DFT results

We ran Ziman's formula (on r2SCAN's electron-phonon coupling, with PBEsol's spin-orbit correction) on B20 RhSn and found that its relative increase in electron-phonon resistivity with temperature at 300 K in r²SCAN (spin-orbit correction included, if any) is 0.355 % per K.

We ran DFT-HSE06 on F9 Nd1 Sr3 (P4mm, tetragonal) (remark: 4f levels left out) and found that its calculated band-gap energy is 7.41 eV.

We ran DFT-r2SCAN on Cs2 Cu1 S1 Te3 V1 (Pca21, orthorhombic) and found that its heat of formation is -0.86 eV atom⁻¹.

We ran DFT-r2SCAN on the (221) surface of CaNiH3 (Pm-3m) (no spin) and found that its E_surf is 1.05 J m-2.

When B2 Fe1 Mn2 Ni1 (Fmm2, orthorhombic) is calculated with DFT-r2SCAN, the density ρ is 7.61 g cm⁻³, the energy relative to the most stable decomposition products is 148 meV/atom, the crystal binding energy relative to isolated atoms is 4.91 eV atom⁻¹ and the DOS at E_F is 0.51 per eV per atom.

We ran r2SCAN+rVV10 on the (0 1 0) surface plane of Al2 In1 Sb3 (Imm2, orthorhombic) and found that its E_surf is 0.67 J m-2.

When B5 H2 Li3 O10 (P41212, tetragonal) is calculated with DFT-r2SCAN, the bulk modulus is 77 GPa.

We ran TASK on zincite (ZnO) and found that its calculated band-gap energy is 2.07 eV. Experiment gives it a band gap of 3.2 eV (wurtzite).

We ran DFT-r2SCAN on O2 V1 (I4/m, tetragonal) and found that its heat of formation is -2.56 eV atom⁻¹. Experiment gives V2O4 (P21/c) a formation enthalpy of -342 kcal/mol (298 K).

We ran DFT-r2SCAN on ZrNb3O (P4/nmm) and found that its volume is 15.8 Å³/atom.

When MgCdS2 (P3m1) (temperature: 300) is calculated with Boltzmann equation in PET-MAD, on a structure that the potential relaxed and DFT didn't, the average κ_L at 300 K (MLIP, BTE) is 8.31 W m-1 K-1, the MLIP-BTE lattice thermal conductivity κ_L in the best-conducting direction at 300 K is 10.89 W m-1 K-1, the LTC in the most thermally resistive direction at 300 K from the phonon Boltzmann equation with MLIP force constants is 3.13 W m-1 K-1, the κ_L,max/κ_L,min at 300 K (MLIP, BTE) is 3.48, the orientation-averaged phonon thermal conductivity at 300 K excluding phonon-isotope scattering (BTE with MLIP force constants) is 8.69 W m-1 K-1 and the average fractional linewidth Γ/ω at T = 300 K from the phonon BTE with an ML potential is 1.02 %.

When the (0 2 1) surface plane of Al4 Au1 Sr1 (Cmcm, orthorhombic) is calculated with DFT-r2SCAN, the E_surf is 0.94 J m-2.

When ordered In2Te3.5Se1.5 (Pm, monoclinic) is calculated with r2SCAN+rVV10, the density ρ is 5.78 g cm⁻³, the energy relative to the most stable decomposition products is 12 meV/atom and the crystal binding energy relative to isolated atoms is 2.97 eV atom⁻¹.

We ran DFT-r2SCAN on Ni3B (Pnma) and found that its density ρ is 8.48 g cm⁻³, its energy relative to the most stable decomposition products is -13 meV/atom, its crystal binding energy relative to isolated atoms is 5.28 eV atom⁻¹ and its DOS at E_F is 0.65 per eV per atom. When it is measured, the density is 8.17 g/cm³ (298 K).

We ran DFT-HSE06 on ordered GaAs0.75P0.25 (P-43m, cubic) and found that its magnetic moment is 0.00 μ_B/atom.

When Al1 Ba3 La1 O8 Ti1 (Pc, monoclinic) is calculated with DFT-r2SCAN, the density ρ is 5.42 g cm⁻³, the energy relative to the most stable decomposition products is 21 meV/atom and the crystal binding energy relative to isolated atoms is 6.26 eV atom⁻¹.

We ran r2SCAN, quasi-harmonic to first order on Be6Ge2SiO12 (P-1) and found that its direction-averaged linear expansion coefficient α_L(300 K) computed with the r2SCAN functional is 3.1 ppm/°C, its mean linear CTE (300–1000 K, r2SCAN) is 5.6 ppm/°C, its mode-averaged Grüneisen parameter at 300 K calculated with the r²SCAN functional is 0.62 and its constant-volume thermal pressure coefficient at 300 K from the r2SCAN functional is 1.61 MPa/K.

When Ga1 O6 Ta1 Ti1 (P42nm, tetragonal) (gap: HSE06, wavelength: 193, period: 100, width: 30, height: 150) is calculated with Meep, on r2SCAN with the gap of HSE06, the polarization extinction ratio (PER) of the wire grid at 193 nm is 31.7 dB and the 193 nm transmittance as a wire-grid polarizer is 28 %.

When La1 Lu1 O5 S2 Ti2 (I4mm, tetragonal) is calculated with DFT-r2SCAN, the total (electronic + ionic) dielectric constant is 49.5.

We ran DFT-HSE06 on As1 Cu1 Se1 (Pnma, orthorhombic) and found that its calculated band-gap energy is 0.14 eV.

When the (3 3 1) surface plane of Ba2 Cd1 O6 Ta1 (Fm-3m, cubic) is calculated with r2SCAN+D3, the E_surf is 1.11 J m-2.

When the (2 1 1) surface plane of Cu1 Ge6 Ni3 (I4/mmm, tetragonal) (NM calculation) is calculated with DFT-r2SCAN (remark: perhaps lowered by a distortion), the E_surf is 0.72 J m-2.

We ran r2SCAN+U on La2CuFeO6 (R-3) and found that its highest magnetic moment on any atom is 3.75 Bohr magnetons, its volume magnetization μ_0M is 0.30 T and its energy gain of the FM state over the most stable alternative spin configuration is 115 meV per magnetic atom.

We ran DFT-r2SCAN on Ca3 N8 Na1 Nb4 (R-3m, rhombohedral) and found that its magnetic moment is 0.00 μ_B/atom.